Simulation summary

compound  system  method  remark  result
alpha-cristobalite SiO2 (101) surface carrying 4.9 × 10¹⁴ single silanols/cm²  band of the bend of CH bonded to two C and Ru (mixed with the C-C stretch of CH bonded to two C and Ru; the 4th highest in wavenumber of 8 such; 2 modes per cell) at the reacting site after the step Ru(chd)(CO)3 → Ru(chd)(CO)2* + CO (chd = 1,3-cyclohexadiene), supercell cross-section 1.6 nm²  rev-vdW-DF2  not checked against measurements; the product may have lower forms  integrated IR absorption intensity per cell, polarised along the surface normal 0.5 km/mol
otherwise clean Si(001)-2×1  band of the bend of SiH bonded to Ge and two Si (mixed with the bend of SiH bonded to three Si; the higher in wavenumber of 2 such; one mode per cell) at the reacting site after the step SiH2* → SiH* + H* (bridging neighbouring atoms of two dimers in one row (Si and Ge)), 2.4 nm² cell  rev-vdW-DF2  not checked against measurements; the product may have lower forms  integrated IR absorption intensity per cell, polarised along the surface normal 0.0 km/mol
amorphous Si3N4 surface terminated with 4.3 NH2 and 4.3 NH groups per nm²  band of the Si-N stretch of NH bonded to Hf and Si (mixed with the bend of NH bonded to Hf and Si; one mode per cell) at the reacting site after the step N-H* + HfCl4 → N-HfCl3* + HCl, supercell cross-section 1.2 nm²  PBEsol  not checked against measurements; one small patch, and a learned potential made the glass; the product may have lower forms; rough, from few k-points  IR band intensity per simulation cell (sum over both field directions parallel to the surface) 160 km/mol
bare Mo(110)  band of the wag of CH2 bonded to C and Ru (the lower in wavenumber of 2 such; one mode per cell) at the reacting site after the step Ru(dmbd)(CO)3 → Ru(dmbd)(CO)2* + CO* (dmbd = 2,3-dimethylbutadiene), 1.1 nm² cell  PBEsol  not checked against measurements; the product may have lower forms  integrated IR absorption intensity per cell, polarised along the surface normal 0.0 km/mol
amorphous InGaZnO4 surface model (OH coverage = 6.9 nm⁻²)  band of the bend of OH bonded to two Zn (mixed with the bend of OH bonded to Ga; the higher in wavenumber of 2 such; one mode per cell) at the reacting site before the step O-SiH3* + H2O → O-SiH2(OH)* + H2 (earlier: SiH3(NiPr2) binds at O-H and loses NiPr2 as HNiPr2), supercell cross-section 1.2 nm²  PBEsol  not checked against measurements; one small patch, and a learned potential made the glass  integrated IR absorption intensity per cell, polarised along the surface normal 1.4 km/mol